MACE-MPA-0 (machine-learned potential) gives PtSnO (space group Pca21) an elastic Debye temperature of 247.7 K.

DFT-PBEsol predicts that Sc₂Ag₂Cu₂InGa (space group P4̄m2, no. 115) (m/n superlattice, m = 1, n = 1) has an elastic Debye temperature of 275.1 K.

SevenNet-0 (machine-learned potential) gives HfTi₂N (space group Cmc2₁, no. 36) an elastic Debye temperature of 271.2 K.

MACE-MPA-0 (machine-learned potential) gives ZrHfCrSe (space group Amm2, no. 38) (m/n superlattice, m = 1, n = 1) an elastic Debye temperature of 260.9 K.

SevenNet-0 (machine-learned potential) gives MgMnMo₂O₈ (space group P2, no. 3) (m/n superlattice, m = 1, n = 1) an elastic Debye temperature of 401.9 K.

PET-MAD-S 1.6 (machine-learned potential) predicts that Pt₂Ge₂TeSe (space group P2₁, no. 4) (m/n superlattice, m = 2, n = 2) has an elastic Debye temperature of 310.0 K.

MACE-MPA-0 (machine-learned potential) gives ZnHg₂TeSe₂ (space group Cmc2₁, no. 36) an elastic Debye temperature of 158.0 K.

SevenNet-0 (machine-learned potential) gives CrV₂C (space group Cmcm, no. 63) (remark: doubtful: it relaxed to a cell whose proportions differ from the given one's by over 8%) an elastic Debye temperature of 462.5 K.

SevenNet-0 (machine-learned potential) predicts that Co2NiCuIn4 (space group Pmm2) has an elastic Debye temperature of 174.4 K.

DFT-PBEsol gives MoPdPt (space group Cmmm, no. 65) (m/n superlattice, m = 1, n = 1) an elastic Debye temperature of 382.0 K.

PET-OMat-S (machine-learned potential) predicts that Fe6SiGe (space group Pm-3) (1 + 1 superlattice) has an elastic Debye temperature of 473.4 K.

DFT-PBEsol predicts that Cu2C2N2SeS (space group Pm) (1 + 1 superlattice) has an elastic Debye temperature of 282.4 K.

MACE-MPA-0+D3(BJ) (machine-learned potential) gives Th2SnPbS6 (space group Pm) (1 + 1 superlattice) an elastic Debye temperature of 238.8 K.

DFT-PBEsol predicts that MoCoIr₂ (space group P4/mmm, no. 123) has an elastic Debye temperature of 472.1 K.

DFT-PBEsol predicts that MgHf2 (space group R-3m) has an elastic Debye temperature of 278.3 K.

MACE-MPA-0 (machine-learned potential) gives Sc₄Ag₂MgCu (space group Amm2, no. 38) (m/n superlattice, m = 1, n = 1) an elastic Debye temperature of 295.3 K.

DFT-r2SCAN predicts that MoPt2-type VPt₂ has an elastic Debye temperature of 367.4 K.

PET-OMat-S (machine-learned potential) gives MgRuZn (space group Amm2, no. 38) an elastic Debye temperature of 341.1 K.

PET-MAD-S 1.6 (machine-learned potential) gives LiPdAu (space group Imma, no. 74) (m/n superlattice, m = 1, n = 1) an elastic Debye temperature of 264.4 K.

PET-MAD-S 1.6 (machine-learned potential) predicts that ScTaIr₂Sb₂ (space group Pmn2₁, no. 31) has an elastic Debye temperature of 282.8 K.

PET-OMat-S (machine-learned potential) predicts that ScInTe₂ (space group P3̄m1, no. 164) (m/n superlattice, m = 1, n = 1) has an elastic Debye temperature of 193.0 K.

DFT-r2SCAN gives Si₂SnGe (space group P4̄m2, no. 115) (m/n superlattice, m = 3, n = 3) an elastic Debye temperature of 393.2 K.

PET-OMAD-S (machine-learned potential) predicts that CuRu₄ (space group C2/m, no. 12) has an elastic Debye temperature of 467.5 K.

MACE-MPA-0 (machine-learned potential) predicts that Nb₄Co₆SiGe (space group P3̄m1, no. 164) (m/n superlattice, m = 1, n = 1) has an elastic Debye temperature of 462.7 K.